{"compound": "CsNaO", "space_group": "P4/nmm", "method": "HSE06 hybrid DFT", "magnetic moment per atom [Bohr magnetons per atom]": 0.00}
{"compound": "K2Ga2As2O7", "space_group": "P-31c", "method": "r2SCAN+rVV10", "magnetic moment per atom [Bohr magnetons per atom]": 0.00}
{"compound": "RbNaTiO3", "space_group": "Cmcm", "method": "r2SCAN+rVV10", "magnetic moment per atom [Bohr magnetons per atom]": 0.00}
{"compound": "In2ZrBr3Cl3", "space_group": "R3", "method": "r2SCAN+rVV10", "magnetic moment per atom [Bohr magnetons per atom]": 0.00}
{"compound": "SrGeN2", "space_group": "P212121", "method": "r2SCAN meta-GGA", "magnetic moment per atom [Bohr magnetons per atom]": 0.00}
{"compound": "Y2BiAs", "space_group": "R-3m", "method": "r2SCAN+rVV10", "magnetic moment per atom [Bohr magnetons per atom]": 0.00}
{"compound": "LiScAuAl", "space_group": "F-43m", "method": "r2SCAN meta-GGA", "magnetic moment per atom [Bohr magnetons per atom]": 0.00}
{"compound": "B2O3", "space_group": "P61", "method": "r2SCAN meta-GGA", "magnetic moment per atom [Bohr magnetons per atom]": 0.00}